YScIn2N4 (P4mm) by HSE06 hybrid DFT → electron effective mass 0.34 m₀
Ti3Cu4Ge2 (10-10) (#189), 5.3 Å film by r2SCAN meta-GGA → work function 3.77 eV
Sc3Cu2Ga9 (#12), yttrium replacing scandium (Y(Sc)) (next to 2 Cu and 10 Ga), 1 in 6 by r2SCAN meta-GGA → substitution energy E_sub -0.32 eV
Ti2FeRh5B2 (P4/mbm) by DFT (PBEsol) → D(E) averaged from about 0.4 eV below to about 0.4 eV above EF 0.745 states/eV per atom, spin polarisation near the Fermi level -31.07 %, largest local spin magnetic moment μ_spin 3.100 μ_B